First-principles data

Q: What does r2SCAN+U give for KAlVF$_6$ (No. 74)?
A: The magnetization M is 0.00 μB per atom.

Task: estimate the r2SCAN+U result for Rb$_2$NaNiF$_6$ (No. 139).
Answer: magnetization M 0.10 μB per atom

Q: What does DFT (r2SCAN) give for Ti$_4$FeZn$_3$ (No. 123)?
A: The magnetization M is 0.00 μB per atom.

Q: What does DFT (r2SCAN) give for UWB$_4$ (No. 55)?
A: The magnetization M is 0.00 μB per atom.

Task: estimate the r2SCAN+U result for Sr$_2$PbNiO$_5$ (No. 36).
Answer: magnetization M 0.00 μB per atom

Q: What does DFT (r2SCAN) give for Rb$_3$CdPu$_2$O$_9$ (No. 8)?
A: The magnetization M is 0.00 μB per atom.

Q: What does DFT (r2SCAN) give for MnFe2 (Cmcm)?
A: The magnetization M is 3.12 μB per atom.

Q: What does DFT (r2SCAN) give for Co$_2$PdSe$_4$ (No. 12)?
A: The magnetization M is 0.00 μB per atom.

Task: estimate the DFT (r2SCAN) result for CuMnRhSe4 (Imma).
Answer: magnetization M 0.44 μB per atom

Task: estimate the DFT (r2SCAN) result for NiMnN$_2$ (No. 122).
Answer: magnetization M 0.25 μB per atom

Q: What does r2SCAN+rVV10 give for NpIClF (R3m)?
A: The magnetization M is 1.00 μB per atom.

Task: estimate the r2SCAN+U result for Ba3FeGe5O14 (C2).
Answer: magnetization M 0.17 μB per atom

Task: estimate the r2SCAN+rVV10 result for UIBr2 (Cmcm).
Answer: magnetization M 0.75 μB per atom

Q: What does DFT (r2SCAN) give for YSc$_3$Zn$_2$ (No. 26)?
A: The magnetization M is 0.00 μB per atom.

Task: estimate the DFT (r2SCAN) result for PdSb2O6 (P42/mnm).
Answer: magnetization M 0.00 μB per atom

Q: What does DFT (r2SCAN) give for V$_2$MnRh$_3$ (No. 65)?
A: The magnetization M is 0.21 μB per atom.